Simulation summary

PBEsol predicts that K2MnCl4Br2 (#139) (-1.2% biaxial strain parallel to (001)) has a net magnetic moment of 0.33 μB per atom.
r2SCAN gives NbCoGa2 (P4/mmm) (-3% uniaxial strain along [100], other dimensions held) a net magnetic moment of 0.14 μB per atom.
HSE06 gives Li3CeBi2 (#164) (+1.5% biaxial strain parallel to (10-10), zero out-of-plane strain) a net magnetic moment of 0.17 μB per atom.
PBEsol gives Ta2MnFeRu4 (#139) a net magnetic moment of 0.96 μB per atom.